First-principles data

At the DFT-r2SCAN level, rhombohedral Al7PAs6 (R3m, No. 160) (under biaxial strain of +2% in the (0001) plane, other dimensions fixed) shows a mean distance to the closest neighbouring atom of 2.460 angstrom, a shortest bond length from Al to its first coordination sphere of 2.386 angstrom and a largest Al–ligand distance in the first coordination shell of 2.488 angstrom. At the DFT-HSE06 level, tetragonal strontium indium aluminum selenide SrInAlSe4 (P4/nbm, No. 125) (in the SrGaAlSe4 lattice) shows a mean distance to the closest neighbouring atom of 2.537 angstrom and an average of the 4 shortest interatomic distances from the In site of 2.556 angstrom. At the DFT-HSE06 level, Na2TlAsO4 (I-42m) (on the lattice of Na2TlPO4) shows a mean distance to the closest neighbouring atom of 1.969 angstrom and an average of the 4 shortest interatomic distances from the As site of 1.694 angstrom. According to DFT-r2SCAN, cubic SrPbZrVO6 (F-43m, No. 216) (in the SrCaZrVO6 lattice) has a mean distance to the closest neighbouring atom of 2.103 angstrom and an average of the 12 shortest interatomic distances from the Pb site of 2.809 angstrom. According to DFT-r2SCAN, PtPd3Ge4 (Pm) (+2.25% shear strain between [100] and [010]) has a mean distance to the closest neighbouring atom of 2.489 angstrom, a shortest bond length from Pt to its first coordination sphere of 2.484 angstrom and a largest Pt–ligand distance in the first coordination shell of 3.010 angstrom. According to DFT-r2SCAN, tetragonal zirconium titanium silicide ZrTi2Si2 (P4/mbm, No. 127) (-3% [001] uniaxial strain, lateral dimensions fixed) has a mean distance to the closest neighbouring atom of 2.550 angstrom, a shortest bond length from Zr to its first coordination sphere of 2.752 angstrom and a largest Zr–ligand distance in the first coordination shell of 3.289 angstrom. According to DFT-PBEsol, orthorhombic intermetallic FePd3 (Pmmn, No. 59) (90° spiral magnetic order) has a mean distance to the closest neighbouring atom of 2.685 angstrom. According to DFT-r2SCAN, rhombohedral strontium gold nitride Sr8AuN4 (R-3m, No. 166) (under +3.6% shear between [11-20] and [0001]) has a mean distance to the closest neighbouring atom of 2.642 angstrom, a shortest bond length from Sr to its first coordination sphere of 2.589 angstrom and a largest Sr–ligand distance in the first coordination shell of 2.636 angstrom. According to DFT-r2SCAN, rhombohedral CsIO3 (R3m, No. 160) ((0001) plane strained biaxially by -0.8%) (remark: doubtful: two programs disagree under PBEsol) has a mean distance to the closest neighbouring atom of 2.093 angstrom, a shortest bond length from O to its first coordination sphere of 1.813 angstrom and a largest O–ligand distance in the first coordination shell of 1.813 angstrom. At the DFT-r2SCAN level, Co3Pt2PdNi2 (Pmmm) (+2.4% uniaxial strain along [001], other dimensions held) shows a mean distance to the closest neighbouring atom of 2.590 angstrom, a shortest bond length from Pt to its first coordination sphere of 2.588 angstrom and a largest Pt–ligand distance in the first coordination shell of 2.729 angstrom. At the HSE06+D3 level, CBr2Se4 (Pna21) (+1.5% uniaxial strain along [010], other dimensions held) shows a mean distance to the closest neighbouring atom of 2.114 angstrom, a shortest bond length from C to its first coordination sphere of 1.829 angstrom and a largest C–ligand distance in the first coordination shell of 1.849 angstrom. At the DFT-r2SCAN level, BaNiCu2 (R3m) (+2% biaxial strain in the (0001) plane, other dimensions held) shows a mean distance to the closest neighbouring atom of 2.587 angstrom, a shortest bond length from Ba to its first coordination sphere of 2.896 angstrom and a largest Ba–ligand distance in the first coordination shell of 2.959 angstrom. At the DFT-r2SCAN level, hexagonal intermetallic MoIr3 (P63/mmc, No. 194) (under biaxial strain of -1.5% in the (0001) plane, other dimensions fixed) shows a mean distance to the closest neighbouring atom of 2.699 angstrom, a shortest bond length from Mo to its first coordination sphere of 2.701 angstrom and a largest Mo–ligand distance in the first coordination shell of 2.715 angstrom. According to DFT-PBEsol, cubic lithium lutetium platinum germanide LiLuPtGe (F-43m, No. 216) (in the LiLuNiGe lattice) has a mean distance to the closest neighbouring atom of 2.657 angstrom and an average of the 8 shortest interatomic distances from the Pt site of 2.657 angstrom. At the DFT-r2SCAN level, Sr2V2O7 (Cmcm) (on the lattice of Sr2Ta2O7) shows a mean distance to the closest neighbouring atom of 1.958 angstrom and an average of the 6 shortest interatomic distances from the V site of 1.954 angstrom. According to DFT-r2SCAN, trigonal lead zinc sulfide Pb3Zn5S8 (P3m1, No. 156) (in the Pb3Cd5S8 lattice) has a mean distance to the closest neighbouring atom of 2.569 angstrom and an average of the 4 shortest interatomic distances from the Zn site of 2.494 angstrom.